Calculated properties

- reconstructed clean β-Si$_{3}$N$_{4}$(0001) surface after replacement of 4.0 N atoms per nm² with 3 Cl each, reaction N(surface) + 3/2 Cl2(g) → 3 Cl(surface) + 1/2 N2(g), 1.50 nm^2 surface supercell: HSE06//r2SCAN+rVV10 (remark: not checked against measurements; a rebuilt layer, which a real surface needn't reach; its edge-sharing tetrahedra may be unusually reactive) mean reaction energy (from zero up to this coverage) -5.13 eV
- Cu2O(100) with 5.6 bridging OH per nm² (a model of copper's native oxide), reaction Ru(tmm)(CO)3 → Ru(tmm)(CO)2* + CO (Ru(tmm)(CO)3 = tricarbonyl(trimethylenemethane)ruthenium) at a full inhibitor layer of acetic acid (bound by AcOH + OH* → C2H3O2* + H2O; 5.6 per nm²), less one molecule per cell,, 1.43 nm² cell: r2SCAN+rVV10 Bader charge of the reacting O atom at the transition state -1.18 e, Bader charge of the reacting Ru atom at the transition state 0.89 e, Bader charge of the reacting C atom at the transition state 1.00 e
- W$_{2}$CoB$_{2}$ (space group Immm): RPBE + Boltzmann transport (remark: the same calculation in r2SCAN missed its lab check) electron mean free path at 295 K, as ρλ over the phonon-limited resistivity (along a) 5.64 nm, electron mean free path at 295 K, as ρλ over the phonon-limited resistivity (along b) 6.09 nm, electron mean free path at 295 K, as ρλ over the phonon-limited resistivity (along c) 5.87 nm, current-weighted electron mean free path at 295 K (along a) 5.93 nm, current-weighted electron mean free path at 295 K (along b) 6.58 nm, current-weighted electron mean free path at 295 K (along c) 6.26 nm
- interstitial molecular O$_{2}$ in low-density amorphous InGaZnO$_{4}$ (ρ = 5.24 g/cm³), at the edge of a void, where it stays an S = 1 O$_{2}$ molecule at net charge 0, neither O attached to a metal atom: HSE06 (relaxed in HSE06) (remark: a learned potential made the glass; not checked against measurements, and a related check on crystals missed; one site in one model; includes a lasting rearrangement of the glass) effective correlation energy U 0.36 eV
- gaseous N2H2⁺, doublet, cation of: diazene: ωB97X-D3(BJ) N-H bond length 1.044 Å, N-N distance 1.155 Å
- tetragonal HfO$_{2}$:La,Nb (P42/nmc, 6.25% La and 6.25% Nb relative to all cations), lattice-matched to the polar phase's (001) plane under 0% biaxial strain, own minimum-energy orientation, cation disorder from a single Hf$_{28}$La$_{2}$Nb$_{2}$O$_{64}$ SQS: r2SCAN+rVV10 (remark: the tetragonal cell is distorted, and is tetragonal only on average) mean Born effective charge of La 4.26 e, mean Born effective charge of Hf 5.28 e, mean Born effective charge of Nb 6.08 e, mean Born effective charge of O -2.63 e
- the reaction HCHO* → HCO* + H* on Al-terminated Al3Ta(110): r2SCAN+rVV10//rev-vdW-DF2 (remark: the same calculation in rev-vdW-DF2 missed its lab check) activation barrier from the adsorbed reactant 1.06 eV, energy of the transition state relative to the gas-phase reactant -0.68 eV
- Si(OH)$_{3}$-SnH$_{3}$ + CH3C(O)OOH reaction in water (Si-Sn bond oxidation, cluster model of SiGeSn), 3 more waters included explicitly, 1 mol dm⁻³ etchant, oxidation proceeds stepwise: ωB97M-V/SMD//B3LYP-D4 (remark: this method missed its lab check) gas-phase electronic part of the Gibbs energy barrier at 25 °C -8.9 kJ/mol, continuum solvation part of the Gibbs energy barrier at 25 °C 3.8 kJ/mol, zero-point part of the Gibbs energy barrier at 25 °C 10.9 kJ/mol, thermal enthalpy part of the Gibbs energy barrier at 25 °C -1.7 kJ/mol, entropic (-TΔS) part of the Gibbs energy barrier at 25 °C 58.7 kJ/mol
- gas-phase dissociation GaMe(SiMe3)⁺ → GaMe⁺ + SiMe3: ωB97M-V//ωB97X-D3(BJ) (remark: not checked against measurements) dissociation energy at 0 K 3.63 eV
- OH/H-terminated Si(100)-(2×1) (one of each per dimer, all OH on the same side of the dimer row), band of the antisymmetric Hf-Cl stretch of Cl bonded to Hf (one mode per cell) at the reacting site after the step O-H* + HfCl4 → O-HfCl3* + HCl, supercell cross-section 1.2 nm²: PBEsol (remark: not checked against measurements; the product may have lower forms; less sure, as it couples to atoms that were held) infrared intensity (per cell, field normal to the surface) 20 km/mol
- anti-aligned bilayer SnS$_{2}$ under interlayer sliding (initial stacking AbC AcB, final stacking AbC BaC), at 4 GPa vertical pressure, sites listed from the bottom up, capitals for anions: HSE06-D3(BJ) on r2SCAN+rVV10 geometries (remark: not checked against measurements) change in the electrostatic potential step (vacuum above minus below) -74.1 mV, switchable 2D polarization (half the magnitude of the change in the vertical dipole per area) 0.328 pC/m
- bixbyite In2O3 (space group Ia-3), W on In's site, C2-symmetric In site, charge +3, no free-carrier scattering, 1e20 defects/cm³: HSE06 (partly with r2SCAN force constants) + T-matrix and Boltzmann transport (remark: the same calculation in r2SCAN missed its lab check on dopants that give free carriers) mean phonon-defect scattering rate from the mass change alone (0.5 THz) 0.0054 ns⁻¹, mean phonon-defect scattering rate from the mass change alone (1 THz) 0.095 ns⁻¹, mean phonon-defect scattering rate from the mass change alone (1.5 THz) 0.58 ns⁻¹, mean phonon-defect scattering rate from the mass change alone (2 THz) 2.6 ns⁻¹, mean phonon-defect scattering rate from the mass change alone (3 THz) 21 ns⁻¹, mean phonon-defect scattering rate from the mass change alone (4 THz) 24 ns⁻¹